formula  space group  system  theory  remark  result
baddeleyite-type hafnium dioxide  -  N-for-O substitution next to a Sc-for-Hf substitution, charge -1, spin 1/2, on the O site with 4 Hf at a mean 2.20 Å, about C1 symmetry, nucleus: O with 3 Hf at 2.11 to 2.23 Å and 1 Sc at 2.22 Å, 2.75 Å from the atom with the most spin  PBEsol on HSE06 geometries  this charge is never the stable one  a_iso(¹⁷O) -7.45 MHz; anisotropic ¹⁷O hyperfine coupling constant b (A∥ = a + 2b) -6.00 MHz; ¹⁷O quadrupolar coupling constant C_Q -0.73 MHz; spin density integrated over the atom's Voronoi cell 0.036 electrons
alpha-aluminium oxide  R3̄c, #167  C-for-O substitution next to a Ge-for-Al substitution, charge 0, spin 1/2, about C1 symmetry, nucleus: O with 1 Ge at 1.89 Å and 3 Al at 1.89 to 1.97 Å, 2.92 Å from the atom with the most spin  DD-PBE0 on HSE06 geometries  -  a_iso(¹⁷O) -9.46 MHz; anisotropic ¹⁷O hyperfine coupling constant b (A∥ = a + 2b) -2.88 MHz; ¹⁷O quadrupolar coupling constant C_Q -3.56 MHz; spin density integrated over the atom's Voronoi cell 0.016 electrons
m-zirconium oxide  -  Nb-for-Zr substitution next to a H interstitial defect, charge +1, spin 1/2, about C1 symmetry, nucleus: O with 1 Nb at 2.08 Å and 3 Zr at 2.17 to 2.27 Å, 2.08 Å from the atom with the most spin  r2SCAN on HSE06 geometries  in a test radical the isotropic part was over 25% off the all-electron value  a_iso(¹⁷O) -4.87 MHz; anisotropic ¹⁷O hyperfine coupling constant b (A∥ = a + 2b) -6.57 MHz